First-principles data

When a free-standing (010) film of 3 cation layers cut from polar orthorhombic (Pca21) HfO2 (polar axis c, bare) is calculated with r2SCAN+rVV10 (remark: not checked against measurements; it may have no barrier to the lower form; only metastable), the effective co-ordination number of cation layer 1, counting inwards from the face whose vacuum level is higher is 4.7, the effective co-ordination number of cation layer 2, counting inwards from the face whose vacuum level is higher is 6.7 and the effective co-ordination number of cation layer 3, counting inwards from the face whose vacuum level is higher is 5.4.

When a free-standing (-111) film of 2 cation layers cut from monoclinic (P21/c) ZrO2 (bare) is calculated with r2SCAN+rVV10 (remark: not checked against measurements), the ECoN in cation layer 1 from the surface (mean of both sides) is 5.8.

We ran r2SCAN+rVV10 on a slab model of the orthorhombic Pca21 Hf0.5Zr0.5O2 (101) surface (free-standing, 12 cation layers) (spontaneous polarization along c, Hf and Zr on alternating atomic planes, 1 F⁻ per 37 Å² added at the positive surface with an equal number of O exchanged for F at the negative one) (remark: not checked against measurements) and found that its effective CN in cation plane 1, counted from the surface toward which the polarization points is 5.1, its effective CN in cation plane 2, counted from the surface toward which the polarization points is 6.6, its effective CN in cation plane 3, counted from the surface toward which the polarization points is 6.8, its effective CN in cation plane 4, counted from the surface toward which the polarization points is 6.7, its effective CN in cation plane 5, counted from the surface toward which the polarization points is 6.8 and its effective CN in cation plane 6, counted from the surface toward which the polarization points is 6.8.